DFT results

| crystal | space group | method | absorption cross section per unit volume of a small sphere in water from 400 to 700 nm [μm²/μm³] | absorption cross section per unit volume of a small sphere in water from 700 to 1350 nm [μm²/μm³] |
|---|---|---|---|---|
| BaCuN | C2/c | DFT (r2SCAN) | 12 | 3.4 |
| La3Ni2Ga4 | C2/m | DFT (r2SCAN) | 15 | 4.9 |
| HfIrPd2 | P4/mmm | DFT (r2SCAN) | 6.6 | 4.8 |
| Th2OsZn | P21/m | DFT (r2SCAN) | 14 | 4.4 |
| Sc₂MgAu₂ | P4/mbm | DFT (r2SCAN) | 25 | 5.7 |
| Mo5N6 | P63/mcm | DFT (r2SCAN) | 11 | 2.9 |
| Sr₂AgAs | Amm2 | r2SCAN+rVV10 | 14 | 4.9 |
| Ta₃B₂P | P6₃/mmc | DFT (r2SCAN) | 11 | 4.7 |
| CaAu₄Ga₂Sn | R3̄m | DFT (r2SCAN) | 11 | 2.5 |
| BaMgGa₂Si | Imm2 | DFT (r2SCAN) | 11 | 5.2 |
| Sr₂NiBiN | P4/mmm | DFT (r2SCAN) | 22 | 2.7 |
| LaAgSn₂ | Cmcm | DFT (r2SCAN) | 15 | 6.2 |
| RuSbP | P2₁/c | DFT (r2SCAN) | 9.1 | 7.9 |
| YAl11 | I41/amd | DFT (r2SCAN) | 4.6 | 1.1 |
| La₄PdS₇ | C2/m | DFT (r2SCAN) | 4.1 | 2.4 |
| SrLaPd4In2 | P-6m2 | DFT (r2SCAN) | 29 | 5.8 |